Task: estimate the DFT-LDA result for CsCl-type RbI in Pm-3m, cubic.
Answer: directionally averaged hole effective mass (harmonic mean) 0.720 m_e

Q: What does SCAN give for HfSiC2 in R3m (remark: doubtful)?
A: The directionally averaged hole effective mass (harmonic mean) is 1.315 m_e.